Simulation summary

Crystal, Case, Functional, Remark, Ir–O bond length [angstrom], Shortest Ir–Ir bond length [angstrom], Maximum bond distance r_max(Ir–Ir) [angstrom], Substrate–adsorbate bond distance d(Ir–C) [angstrom], Substrate–adsorbate bond distance d(Ir–Co) [angstrom]
"O-covered Ir(111) (0.25 ML, fcc sites, 2×2)", "surface Ir atom (bonded to O and 9 Ir, and to C and Co of the adsorbate; 1.2 Å below the adsorbate-free surface's top heavy atom) beside intact adsorbed Co(CO)3(NO), adsorbate coverage of 0.98 per nm²", r²SCAN+rVV10, "partly dissociated, with a bond stretched by over 18%; at best metastable, as a reacted form is lower", 2.07, 2.63, 2.86, 2.16, 2.52